gas-phase reaction e + SnCl2Br2 → SnClBr2 + Cl⁺ + 2e by r²SCAN-D4//ωB97X-D3(BJ) (remark: not checked against measurements) => thermochemical threshold energy at 0 K 16.44 eV
initially bare Al(111), after adsorbing 29.0 H per nm², reaction 1/2 H2(g) → H(surface), 0.83 nm² cell by rev-vdW-DF2//r²SCAN+rVV10 (remark: r2SCAN+rVV10 missed its lab check; a rebuilt layer, which a real surface needn't reach) => mean reaction energy (from zero up to this coverage) 0.05 eV, mean reaction energy (from 21.8 per nm² up to this coverage) 0.03 eV
a-SiO2 (4.1 OH/nm²), (cyclopentadienyl)tris(dimethylamido)hafnium adsorbed on a full inhibitor layer of 1,3-dimethylimidazol-2-ylidene (bound by IMe + H* → C5H9N2*; 0.7 per nm²), at a gas pressure of 10 Pa, in a 1.45 nm² simulation cell by transition-state theory on HSE06-D3(BJ)//r²SCAN+rVV10 (remark: not checked against measurements; one patch of a glass that a learned potential made; the slab has a lower form; with estimated vibrations) => log10 of the equilibrium fractional coverage by the intact molecule, ignoring reactions (250 °C) -10.6
regular Si-Si bond with added 2 H near the interface of SiO2 on Si(001), 0.2 Å into the a-SiO2 from interface 2 by HSE06 (remark: one site in one model) => net spin moment (charge state 0) 0.00 μB
gaseous SnCl3(OSiH3), name: trichloro(siloxo)tin by binary-encounter-Bethe (BEB) theory on Hartree-Fock orbitals with an ωB97M-V threshold (remark: not checked against measurements) => electron-impact ionization rate coefficient (Maxwellian electrons, kT = 2 eV) 1.8e-16 m³/s, electron-impact ionization rate coefficient (Maxwellian electrons, kT = 3 eV) 2.1e-15 m³/s, electron-impact ionization rate coefficient (Maxwellian electrons, kT = 5 eV) 1.8e-14 m³/s, electron-impact ionization rate coefficient (Maxwellian electrons, kT = 10 eV) 1.1e-13 m³/s
(110) face of bare molybdenum, ordered monolayer of the sulfonic acid C18H38O3S (R-SO3H → RSO3* + ½ H2, R = octadecyl), coverage 4.09 molecules nm⁻², 2 per surface cell by optB88-vdW on rev-vdW-DF2 geometries (remark: this kind of calculation missed its lab check; such changes were mostly too negative; noisy by about 0.05 eV) => change in work function on coating -2.89 eV
BCl3 adsorbed on a free monolayer of WS2, coverage 0.72 per nm², intact by ωB97M-V//r²SCAN+rVV10 (remark: not checked against measurements) => adsorption energy (negative if bound) -0.44 eV
reaction Al(N(CH3)2)2(CH3O)* → Al(N(CH3)2)2* + CH3O* on Al-terminated Al3Ta(110) by rev-vdW-DF2 (remark: this method missed its lab check) => activation barrier from the adsorbed reactant 0.75 eV, energy of the transition state relative to the gas-phase reactant -2.67 eV
Zn_6 cluster on the clean Ti-terminated TiN(111) surface, without surface reaction by RPBE (remark: the same calculation in r2SCAN+rVV10 missed its lab check; a larger cell may hold a lower, longer shape; the slab's magnetism may be an artefact) => energy of the heaped or upright form less the flat-lying form 0.71 eV
amorphous indium gallium zinc oxide with an atomic ratio of In:Ga:Zn = 3:1:1, O atom (bonded to 3 In at 2.06 to 2.15 Å) (the lower in coupling of 2 such), pristine structure from quench run 1 by LAK on r²SCAN geometries (remark: such values missed their lab check; a learned potential made the glass) => quadrupole coupling C_Q of ¹⁷O -2.84 MHz
MgO, carbon-on-oxygen substitution (C_O), charge +3, spin 1/2, about Cs symmetry, nucleus: C with 2 O at 1.43 Å and 4 Mg at 1.97 to 2.40 Å, part of the defect and with the most spin by PBEsol on HSE06 geometries (remark: this charge is never the stable one) => isotropic ¹³C hyperfine coupling a 75.5 MHz, axial ¹³C hyperfine coupling b (A∥ = a + 2b) 69.0 MHz, net spin on the atom (in its Voronoi cell) 0.573 electrons
bare TiSi2 (C54) (001), reaction HfCl4 → HfCl3* + Cl* at a full inhibitor layer of 3-hexyne (bound by hexyne → C6H9* + H*; 2.6 per nm²), at a gas pressure of 10 Pa, in a 1.57 nm² simulation cell by transition-state theory on rev-vdW-DF2//r²SCAN+rVV10 (remark: not checked against measurements; an unconfirmed saddle; other bonds change too; the slab has a lower form; with estimated vibrations) => Arrhenius activation energy of the reaction from the adsorbed state (250 °C) 1.29 eV, log10 of the rate constant of the reaction from the adsorbed state in s⁻¹ (250 °C) -0.5, log10 of the reverse rate constant in s⁻¹ (250 °C) 11.1, log10 of the forward rate per site in s⁻¹, ignoring the reverse reaction (250 °C) -10.4
amorphous InGaZnO4 quenched at 270 K/ps, Zn atom (bonded to 3 O and 1 H; to 4 O without the defect; 1.77 Å from the defect) at an O vacancy holding two H (charge +2; as one H on metal and a hydroxyl; the missing O was bonded to 2 Ga and 1 Zn; nearest metals Ga at 1.8 Å, Zn at 1.9 Å, Ga at 2.4 Å, In at 2.8 Å and Zn at 3.6 Å) by r²SCAN (remark: not checked against measurements; a learned potential made the glass; includes a lasting rearrangement of the glass; without the cell's charged background, about 0.2 eV higher per unit of positive charge; with the core hole its sign may differ) => initial-state Zn 1s binding-energy shift (relative to its element's mean in the defect-free film) 1.26 eV, initial-state Zn 1s binding-energy shift (relative to the same atom without the defect) 0.88 eV
gas-phase ion-pair formation e⁻ + SnCl(OEt) → SnCl⁻ + OEt⁺ (rearranged) + e⁻ by CCSD(T)//ωB97X-D3(BJ) (remark: not checked against measurements) => thermochemical threshold energy at 0 K 8.50 eV
shorted parallel-plate capacitor made of (0001)-oriented WZ Al0.67Sc0.33N and (111)-oriented, titanium-terminated TiN electrodes, 8 cation planes thick, ordered alloy with zigzag chains of the rarer cation, rock-salt TiN strained to fit the film, abrupt single-domain model, with 2/3 N added for each outermost cation at its top interface, polarized away from the top interface by r²SCAN+rVV10 (remark: the same calculation in HSE06 missed its lab check; the electrode is strained by up to 5.6%; an electrode reconstructed) => electron barrier (interface that the polarization points away from) 1.86 eV, electron barrier (interface that the polarization points toward) 1.71 eV, hole barrier (interface that the polarization points away from) 1.49 eV, hole barrier (interface that the polarization points toward) 1.64 eV
Sb-substituted GaN in the layered hexagonal phase, kept flat, with Sb at 4.17% cation-site occupancy, cell and ions relaxed to zero stress, single Ga46Sb2N48 SQS cell by PBEsol (remark: the same calculation in HSE06 missed its lab check) => theoretical band gap (counting any defect levels) 0.36 eV
SiH(OH)-Si + HF reaction in water (Si–Si cleavage, (100)-like edge of the H-capped Si10 cage), 1 M etchant, 3 more waters treated explicitly, associative channel by ωB97M-V/SMD//B3LYP-D4 (remark: this method missed its lab check) => electronic energy of the product complex relative to the separated reactants -123.7 kJ/mol
Si in Fd-3m, recoiling Si atom, single 15.7 eV recoil event, 4 Si nearest neighbours, 144-atom supercell at 0 K, initial velocity ~3° from [221] and 19° from the vector to one of those neighbours, aimed to miss the Si atom 2.2 Å ahead by 0.8 Å by HSE06 on r²SCAN geometries (remark: not checked against measurements) => potential energy over the perfect crystal's (at the trajectory's highest frame) 14.20 eV
single Na impurity atom in low-density glassy SiO2, charge q = 0, average of all cells by PBEsol on r²SCAN geometries (remark: not checked against measurements; the glass is a bond-switching model; charge or spin leaves the guest in some cells) => barrier to migrate 10 Å from its lowest site 0.31 eV
wurtzite AlN in P63mc, interstitial Ru by r²SCAN with HSE06 band edges (remark: a lower state may be missing; less sure for a partly filled d or f shell; an unsure finite-size correction; the host's gap may be too narrow) => transition level above valence band (+3/+2) 0.71 eV, transition level below conduction band (+3/+2) 4.89 eV, transition level above valence band (+2/+1) 3.49 eV, transition level below conduction band (+2/+1) 2.11 eV
single Cu adatom on bare rutile TiO2(110) by transition-state theory on r²SCAN+rVV10 (remark: this method missed its lab check on barriers; may depend on the cell and k-mesh; depends on the slab's thickness) => rate per path of hopping in the easiest direction (25 °C) 22000 s⁻¹, rate per path of hopping in the easiest direction (100 °C) 940000 s⁻¹, rate per path of hopping in the easiest direction (250 °C) 6.8e+07 s⁻¹, rate per path of hopping in the easiest direction (400 °C) 7.2e+08 s⁻¹
dissociative electron capture by gaseous InFBr to give InF⁻ and atomic bromine by PBE0-D3(BJ)//ωB97X-D3(BJ) (remark: not checked against measurements) => thermochemical threshold energy at 0 K 1.08 eV
SiMe3(NMe2) adsorbed on Ir(111), with a quarter layer of O in fcc hollows (2×2), coverage 0.98 per nm², intact by rev-vdW-DF2 (remark: at best metastable, as a reacted form is lower in r2SCAN+rVV10) => shortest bond from adsorbate H to surface Ir 1.82 Å
RhGa3 in P4_2/mnm, geometry optimized at the r²SCAN level by HSE06 => mean Fermi velocity 4.92 ×10⁵ m/s